Computed values

Formula; Symmetry; Case; Theory; Percentage ratio of third-order to harmonic forces under classical thermal sampling; Percentage contribution of four-phonon processes to the scattering of heat-carrying phonons; Wigner coherence term as a percentage of total κL
HoBi2O4I; P4/mmm; at 600 K; r2SCAN meta-GGA; 22; 19; 12
lithium trisilicate; No. 57; 600 K; r2SCAN meta-GGA; 20; 32; 42
CuCo4AlSe8; F-43m; at 300 K; r2SCAN meta-GGA; 15; 4; 2
calcium titanate; No. 14; 300 K; r2SCAN meta-GGA; 14; 7; 15
In3AsS3; No. 8; 300 K; r2SCAN+rVV10; 19; 35; 3
MnSnGeO6; No. 102; 300 K; r2SCAN+U; 13; 3; 2
CdGaPS; No. 160; 600 K; r2SCAN meta-GGA; 26; 27; 1
La2GeS5; No. 14; 300 K; r2SCAN meta-GGA; 18; 6; 12